[HSE06 on r2SCAN geometries] amorphous InGaZnO4, O atom (bonded to 3 In and 1 Zn; 3.51 Å from the defect) at interstitial H (charge -1; as a hydroxyl; nearest metals In at 2.6 Å, Zn at 2.6 Å, Ga at 2.7 Å, In at 2.7 Å and In at 2.7 Å) (remark: such values missed their lab check; a learned potential made the glass; metals trap two of the electrons, and in HSE06 such forms are almost never as stable as charge +1): NQCC C_Q for ¹⁷O = -2.79 MHz